Computed values

Task: estimate the optB86b-vdW result for Ni4Sn5Ge3 [P-43m].
Answer: computed band-gap energy 0.0 eV

Task: estimate the hybrid DFT (HSE06) result for Sr2Au2ZnSi5 [Amm2] (-0.5% uniaxial strain along [100]).
Answer: computed band-gap energy 0.0 eV